compound  space group  case  functional  remark  net spin on the atom (in its Voronoi cell) [electrons]
monoclinic HfO$_{2}$  #14  Mg replacing Hf neighboring Ta replacing Hf, charge -2, spin 1/2, about C1 symmetry, nucleus: Hf with 7 O at 2.05 to 2.24 Å, 3.43 Å from the atom with the most spin  PBEsol on HSE06 geometries  -  0.012
ordered Hf$_{0.5}$Zr$_{0.5}$O$_{2}$  #7  N replacing O neighboring Ta replacing Hf, polar orthorhombic phase, Hf and Zr in alternate (001) planes, charge -1, spin 1/2, on the O site with 2 Hf and 2 Zr at a mean 2.19 Å, about C1 symmetry, nucleus: Zr with 6 O at 2.07 to 2.28 Å and 1 N at 2.09 Å, 3.42 Å from the atom with the most spin  r2SCAN on HSE06 geometries  -  0.013
4H-SiC  -  B replacing C neighboring vanadium replacing Si, 4H polytype, charge -1, spin 1/2, on the quasi-cubic site of C and the quasi-cubic site of Si, about Cs symmetry, nucleus: Si with 4 C at 1.85 to 1.89 Å, 3.1 Å from the atom with the most spin, mean of 2 alike  PBEsol on HSE06 geometries  a mean over unlike nuclei or directions; sensitive to the k-mesh  0.012
diamond cubic Si  Fd-3m  Ge on Si's site next to S on Si's site, charge +1, spin 1/2, about C3v symmetry, nucleus: Si with 4 Si at 2.35 to 2.36 Å, 3.87 Å from the atom with the most spin, mean of 6 alike  PBEsol on HSE06 geometries  -  0.007